DFT results

Task: estimate the HISS result for the CO5Ti4 (100) surface (C2/m) (t_film = 12.2 Å).
Answer: electronic density of states near the Fermi level (within about 0.2 eV) 0.136 states/eV per atom